Crystal & Case & Theory & Normal component of the TiF4 kinetic energy after 15.37 fs [eV] & Normal component of the TiF4 kinetic energy after 32.11 fs [eV] & Normal component of the TiF4 kinetic energy after 51.76 fs [eV] & Normal component of the TiF4 kinetic energy after 74.22 fs [eV] & Normal component of the TiF4 kinetic energy after 96.67 fs [eV] & Normal component of the TiF4 kinetic energy after 120.72 fs [eV] \\
\hline
initially bare TiN(100), with N replaced by 3 F at 2.8 per nm² & recoil ejection of TiF4 from the surface, Ti at z_top − 0.20 Å (z_top = highest atom), TiF4 kicked as one unit along the outward normal with its shared ligands, bonded to the surface via 1 Ti-N and 4 F-Ti, A = 0.71 nm², T = 0 K, 9.062 eV recoil, single trajectory & r2SCAN molecular dynamics & 6.63 & 4.84 & 3.81 & 3.11 & 2.76 & 2.59 \\